Simulation summary

According to r2SCAN+D3(BJ)-ATM, Te substituting for S (site 4 of 4) in a sheet of Mo3S4Se2 (1 in 12) (remark: doubtful) has an electron affinity of 4.26 eV.
At the MACE-MPA-0 (machine-learned potential) level, Mg₃Li₂Au (P-3m1) shows an energy of formation of -0.32 eV per atom.
According to r²SCAN, a neutral Zn vacancy in CdZnO2 (P-4m2) (32-atom cell, from the pure elements) (remark: doubtful: it includes the strain energy of another functional's geometry) has a defect formation energy of 6.01 eV.
According to PET-MAD-S 1.6 (machine-learned potential), Al₄As₃F₃(010) surface (Cm) (t_film = 4.0 Å) has a surface energy of 0.47 J/m².
Experimentally, LiC6 (P6/mmm) has a = 4.305, c = 3.706 Å (first-stage graphite intercalation compound). At the GGA-PBEsol level, LiC₆ (P6/mmm) shows a lattice constant a of 4.310 Å, a lattice constant c of 3.632 Å, a density of 2.245 g/cm³, a mean distance to the nearest neighbour of 1.560 Å and a shortest distance between two atoms of 1.434 Å.
According to vdW-DF-cx, a H substitutional on O (next to 1 Ru and 1 Ti) in Ba₂TiRuO₆ (P4/mmm) (doped with 16.7% hydrogen) has a density of states within about 0.4 eV of the Fermi level of 0.293 states/eV per atom, a spin polarisation near the Fermi level of -6.76 %, a net spin moment of the cell of 0.347 μB and a largest spin moment on one atom of 0.232 μB.
According to LDA, a Pb substitutional on Hf in HfZrTiN₃ (P3m1) (site fraction 1/4) has a density of states within about 0.4 eV of the Fermi level of 0.311 states/eV per atom.
At the HSE06@PBE level, the (10-10) surface of 2H-SiC (P63mc) (13.3 Å film, hydrogen-capped) shows an ionization potential of 5.54 eV.
At the rSCAN level, rock-salt PbSe(110) surface (Fm-3m) (t_film = 4.4 Å) (remark: doubtful: it includes the strain energy of another functional's geometry) shows a surface energy of 0.24 J/m².
At the GGA-PBEsol level, HfZrSn2O8 (Pmm2) shows a volume of 20.5 Å³ per atom.
According to HSE, a sheet of SnGe2S2Se3Te (remark: doubtful: this k-mesh is coarse for a metal) has a work function of 5.54 eV.
According to PBE+D3(BJ), a sheet of W₂MoS₃Se₃ (Cm) (2-layer) has a mean distance to the nearest neighbour of 2.444 Å, a height between the outermost atoms of 9.683 Å and a mean spacing of the layers of 6.247 Å.
As measured, AlAs (F-43m) has an ionisation energy of 6 eV. At the HSE06@PBE level, wurtzite AlAs(11-20) surface (P6₃mc) (t_film = 8.0 Å) shows an ionization potential of 5.91 eV.
At the PBE+D3(BJ) level, 1T-Nb₂CS₂ shows a density of states within about 0.2 eV of the Fermi level of 0.276 states/eV per atom.
At the r2SCAN+rVV10 level, MnP₂SnS₆ (C2) shows a net moment of 0.50 μB per atom.
At the GGA-PBE level, a neutral vanadium antisite on the Cr site in Cr₂V₂O₇ (C2/m) (supercell size: 33 atoms) shows a net spin moment of the cell of 23 μB and a largest spin moment on one atom of 2.486 μB.
According to GGA-PBE, Cd₄Zn₄Se₃Te₅ (Pm) (remark: doubtful: it includes the strain energy of another functional's geometry) has an energy of formation of -0.51 eV per atom.
At the GFN1-xTB (tight binding) level, InGaN₂ (P-4m2) shows a bulk modulus of 87 GPa.
When bulk WS2 (3R, R3m) is measured, the smallest direct gap is 2.06 eV (77 K, A exciton transition energy, exciton binding not added). At the GGA-PBEsol level, a sheet of 3R-WS2 (R3m) (4 layers) shows a theoretical smallest direct gap of 1.673 eV.
According to EAM (force field), CoAgCu (P2₁/m) has a lowest optical phonon at the zone centre (negative if imaginary) of 69.74 cm⁻¹.
According to r²SCAN, the (110) surface of Fe4Ni (I4/m) (4.4 Å film) has a work function of 3.98 eV.
At the GGA-PBE level, a neutral Sn monovacancy (site 3 of 3) in SnSiGe₂ (P1) (supercell size: 24 atoms) shows a mean outward shift of the defect site's first shell of neighbours of -0.278 Å and a largest shift of a host atom of 0.577 Å.
At the rev-vdW-DF2 level, a sheet of CuCrTe₂ (P-4m2) (1 monolayer) shows a density of states within about 0.2 eV of the Fermi level of 0.723 states/eV per atom, a spin polarisation near the Fermi level of 99.95 % and a largest spin moment on one atom of 2.950 μB.
In the lab, As2Se3 (monoclinic, P21/c) shows a formation enthalpy of -102.5 kJ/mol (298.15 K). At the PBE+D3(BJ) level, As2Se3 (C2/m) shows an energy of formation of -0.13 eV per atom.
According to GGA-PBEsol, Pd₃Pt₂NiGe₃ (Pm) has a volume of 14.4 Å³ per atom.
At the r2SCAN+D3(BJ) level, Sb₈S₆TeSe₅ (Pm) shows an energy of mixing from Sb4S3Se3 and Sb4S3Te3 in the P21/m structure of 2.789 meV/atom and a hole mass (harmonic mean over directions) of 1.132 m_e.
At the MACE-MPA-0 (machine-learned potential) level, MoGeSi(110) surface (I4mm) (t_film = 7.0 Å) shows a surface energy of 1.59 J/m².
According to GGA-PBE, MgZnSSe(11-20) surface (P3m1) (t_film = 12.1 Å) has an ionization potential of 6.03 eV.
At the PBE+D3(BJ) level, a sheet of Hf₃ZrS₈ (P-3m1) (1 monolayer) shows an ionization potential of 6.35 eV.
According to r2SCAN+D3(BJ), W₂Mo₃S₃Se₇ (Cm) has an energy of formation of -0.80 eV per atom.
According to GGA-PBEsol, K₄HgP₂(11-20) surface (R-3m) (t_film = 11.2 Å) has an ionization potential of 2.72 eV.
According to r²SCAN, a (001) film of WSi₂ (~8 Å thick) has a density of states within about 0.2 eV of the Fermi level of 0.486 states/eV per atom.